Computed values

r²SCAN run on interstitially F-doped (131) twin boundary of C54-TiSi₂, 2.74 at./nm² of solute, a < b < c finished: shortest F-Si distance = 1.83 Å, shortest F-Ti distance = 2.11 Å, Bader charge of the F solute = -0.94 e, expansion normal to the boundary, relative to the clean one = 0.28 Å